| crystal | space group | case | functional | d_min(Bi–O), q = -3 [Å] | off-centre displacement of the Bi atom at charge -3 [Å] | d_min(Bi–O), q = -4 [Å] | off-centre displacement of the Bi atom at charge -4 [Å] | d_min(Bi–O), q = -5 [Å] | off-centre displacement of the Bi atom at charge -5 [Å] |
|---|---|---|---|---|---|---|---|---|---|
| HfSiO4 | I41/amd | Bi on Si's site | HSE06 | 2.16 | 0.79 | 2.26 | 0.85 | 2.37 | 1.03 |